Formula, Symmetry, Case, Theory, Remark, Result
bare monoclinic HfO2(001), -, "surface O atom (bonded to 2 Hf, and to C of the adsorbate; 0.2 Å above the adsorbate-free surface's top heavy atom) beside intact adsorbed CO, coverage 0.95 per nm²", r²SCAN on r²SCAN+rVV10 geometries, "the surface is metastable, as it has a lower form; a bond of the surface opens", "ground-state QTAIM charge of O -1.25 e; final-state Bader charge of O, including the core-hole charge -0.74 e"
α-aluminum oxide, -, "H at an interstitial site paired with La on the Al site, charge state +1", r²SCAN, -, "O Bader charge (one atom, 1.0 Å from the defect center) -1.55 e; O Bader charge (one atom, 2.0 Å from the defect center) -1.62 e; average Bader charge of 2 Al atoms 2.1 Å from the defect center 2.50 e; O Bader charge (one atom, 2.3 Å from the defect center) -1.58 e; O Bader charge (one atom, 2.4 Å from the defect center) -1.62 e; O Bader charge (one atom, 2.7 Å from the defect center) -1.67 e"
monoclinic ZrO2, P21/c, "Ag on Zr's site, charge -3, atom: O with 2 Zr at 1.95 to 2.05 Å and 1 Ag at 2.26 Å, 2.3 Å from the defect", r²SCAN, -, O Bader charge q (ground state) -1.23 e; change in O Bader charge relative to the perfect crystal 0.07 e